Computed values

| Formula | Case | Method | Remark | Result |
|---|---|---|---|---|
| the reaction Ru(PhEt)(chd)* → Ru(chd)* + PhEt* on Ru(0001) precovered with 5.0 O per nm² | 1.59 nm² cell, PhEt: ethylbenzene, chd: 1,3-cyclohexadiene | rev-vdW-DF2 | this method missed its lab check on clean surfaces' barriers; DFT didn't follow the whole path; the saddle is mainly another motion than the bond's breaking | activation barrier from the adsorbed reactant 1.10 eV |
| the reaction CCCCHO* → CCCCO* + H* on Mo(110) | - | r2SCAN+rVV10//rev-vdW-DF2 | the same calculation in rev-vdW-DF2 missed its lab check | activation barrier from the adsorbed reactant 1.30 eV |
| the reaction Rh(cyclo[CCHCHCHCH])(cod)* → Rh(cod)* + cyclo[CCHCHCHCH]* on Rh(111) | cod: 1,5-cyclooctadiene | r2SCAN+rVV10//rev-vdW-DF2 | the same calculation in rev-vdW-DF2 missed its lab check; the slab's lower magnetic state isn't used | activation barrier from the adsorbed reactant 0.74 eV |
| reaction TiCpCl3* → TiCl3* + (Cp)* on Si-terminated C54-TiSi2(111) precovered with 8.8 Cl per nm² | supercell area of 1.36 nm² | RPBE//rev-vdW-DF2 | the surface itself rearranges; the layer rearranges into a lower form than its reference; counts from the reactant's rearranged layer; the top may be too high, as its layer is in a higher form than the reactant's; the search may have missed a lower arrangement of the layer; may include a further rebuilding of the surface; a lower path may have been missed; only an estimate, as no saddle converged; the reactant is unbound in this method, so this means little | activation barrier from the adsorbed reactant 4.58 eV |
| H elimination from cyclo[CH2CH2CH2CH2CH2]* to give cyclo[CH2CH2CH2CH2CH]* + H* on the Si-terminated (112) face of tetragonal MoSi2 | - | rev-vdW-DF2 | this method missed its lab check | activation barrier from the adsorbed reactant 1.26 eV; energy of the transition state relative to the gas-phase reactant 0.82 eV |